{"compound": "Y6OsCl10", "space_group": "P-1, triclinic", "method": "r2SCAN+rVV10", "nearest-neighbour Y–Os distance [Å]": 2.61, "nearest-neighbour Y–Cl distance [Å]": 2.66}
{"compound": "Tl2MnSiS4", "space_group": "P-1, triclinic", "method": "r2SCAN+rVV10", "nearest-neighbour Si–S distance [Å]": 2.13, "nearest-neighbour Mn–S distance [Å]": 2.41, "nearest-neighbour Tl–S distance [Å]": 3.14}
{"compound": "Tl2MgPaSe4", "space_group": "P2/m, monoclinic", "method": "r2SCAN+rVV10", "nearest-neighbour Mg–Se distance [Å]": 2.80, "nearest-neighbour Pa–Se distance [Å]": 2.83, "nearest-neighbour Tl–Se distance [Å]": 3.26}
{"compound": "Sr2Al", "space_group": "C2/m, monoclinic", "method": "r2SCAN meta-GGA", "Al–Al nearest-neighbor distance [Å]": 2.73, "nearest-neighbour Sr–Al distance [Å]": 3.38}